{"compound": "F-substituted Cl:Si(100)-(2×1) (3.4 F/nm² replacing Cl, originally one Cl per dimer atom)", "system": "recoil ejection of F from the surface, PKA: F with 1 F–Si bond to the surface, depth from topmost atom: 0.42 Å, direction: outward normal, cell: 1.18 nm², temperature: 0 K", "method": "r²SCAN", "pre-kick F-Si surface-attachment bond length [Å]": 1.61, "atoms-in-molecules (AIM) charge on the kicked F before the impulse [e]": -0.85}